DFT results

- CoMgC4N4Se4 (space group I-4, no. 82): MACE-MPA-0 (machine-learned potential) elastic constant C44 6.63 GPa, Poisson's ratio (Hill average) 0.286, longitudinal speed of sound in a polycrystal 2.431 km/s, transverse speed of sound in a polycrystal 1.331 km/s, elastic Debye temperature 152.9 K
- Pd12V2TiHf (space group I4/mmm, no. 139): MACE-MPA-0 (machine-learned potential) elastic constant C44 114.0 GPa, Poisson's ratio (Hill average) 0.279, longitudinal speed of sound in a polycrystal 5.279 km/s, transverse speed of sound in a polycrystal 2.923 km/s, elastic Debye temperature 390.2 K
- MnPt3Ni4 (space group P4/mmm): DFT (r2SCAN) (remark: not the ground state; doubtful) elastic constant C44 126.7 GPa, orbital moment of the most magnetic element 0.010 μB, Poisson's ratio (Hill average) 0.317, longitudinal speed of sound in a polycrystal 4.808 km/s, transverse speed of sound in a polycrystal 2.491 km/s, elastic Debye temperature 353.7 K
- ZnFe3 (space group R-3m, no. 166): PET-OMat-S (machine-learned potential) elastic constant C44 72.79 GPa, Poisson's ratio (Hill average) 0.263, longitudinal speed of sound in a polycrystal 5.349 km/s, transverse speed of sound in a polycrystal 3.032 km/s, elastic Debye temperature 448.8 K
- MgHgSn2As4 (space group I-4): DFT (r2SCAN) elastic constant C44 34.62 GPa, Poisson's ratio (Hill average) 0.300, longitudinal speed of sound in a polycrystal 3.952 km/s, transverse speed of sound in a polycrystal 2.113 km/s, elastic Debye temperature 231.3 K
- V2MoCrN4 (space group P-6m2): SevenNet-l3i5 (machine-learned potential) elastic constant C44 97.06 GPa, Poisson's ratio (Hill average) 0.312, longitudinal speed of sound in a polycrystal 8.292 km/s, transverse speed of sound in a polycrystal 4.331 km/s, elastic Debye temperature 690.0 K
- Zr3N (space group P6322, no. 182): DFT (r2SCAN) elastic constant C44 65.52 GPa, Poisson's ratio (Hill average) 0.298, longitudinal speed of sound in a polycrystal 5.934 km/s, transverse speed of sound in a polycrystal 3.182 km/s, elastic Debye temperature 401.4 K
- HoOF (holmium oxide fluoride) (space group R-3m, no. 166): SevenNet-0 (machine-learned potential) elastic constant C44 68.03 GPa, Poisson's ratio (Hill average) 0.298, longitudinal speed of sound in a polycrystal 5.015 km/s, transverse speed of sound in a polycrystal 2.690 km/s, elastic Debye temperature 378.5 K
- VTiTaO6 (space group P42nm): PET-OMat-S (machine-learned potential) elastic constant C44 49.26 GPa, Poisson's ratio (Hill average) 0.337, longitudinal speed of sound in a polycrystal 7.109 km/s, transverse speed of sound in a polycrystal 3.524 km/s, elastic Debye temperature 525.6 K
- ZnRu5Hf4 (space group P4/mmm, no. 123): MACE-MPA-0 (machine-learned potential) elastic constant C44 80.24 GPa, Poisson's ratio (Hill average) 0.294, longitudinal speed of sound in a polycrystal 4.983 km/s, transverse speed of sound in a polycrystal 2.693 km/s, elastic Debye temperature 352.1 K
- ScSiO (space group R-3m, no. 166): SevenNet-0 (machine-learned potential) elastic constant C44 56.11 GPa, Poisson's ratio (Hill average) 0.349, longitudinal speed of sound in a polycrystal 7.150 km/s, transverse speed of sound in a polycrystal 3.445 km/s, elastic Debye temperature 469.5 K
- ZnCoZr2 (space group P4/mmm, no. 123): PET-OMat-S (machine-learned potential) (remark: not the ground state) elastic constant C44 0.97 GPa, Poisson's ratio (Hill average) 0.446
- ZnNa2SiSe4 (space group I-42m, no. 121): PET-MAD-S 1.6 (machine-learned potential) elastic constant C44 0.43 GPa, Poisson's ratio (Hill average) 0.421
- Zn2Fe3Ho (space group P6/mmm, no. 191): PET-OMat-S (machine-learned potential) elastic constant C44 54.84 GPa, Poisson's ratio (Hill average) 0.260, longitudinal speed of sound in a polycrystal 4.387 km/s, transverse speed of sound in a polycrystal 2.499 km/s, elastic Debye temperature 334.2 K
- SrZnOTe (space group P63mc): MACE-MPA-0 (machine-learned potential) elastic constant C44 15.61 GPa, Poisson's ratio (Hill average) 0.292, longitudinal speed of sound in a polycrystal 3.679 km/s, transverse speed of sound in a polycrystal 1.996 km/s, elastic Debye temperature 229.8 K
- PdNiRu2Si2 (space group P4/mmm, no. 123): SevenNet-l3i5 (machine-learned potential) elastic constant C44 36.34 GPa, Poisson's ratio (Hill average) 0.411, longitudinal speed of sound in a polycrystal 5.161 km/s, transverse speed of sound in a polycrystal 2.010 km/s, elastic Debye temperature 286.6 K